individual Ag atom on the (100) surface of Pt; r2SCAN+rVV10 (remark: this method missed its lab check on barriers); lowest-barrier direction's hop activation energy 0.556 eV; activation energy for adatom exchange with a surface atom 0.900 eV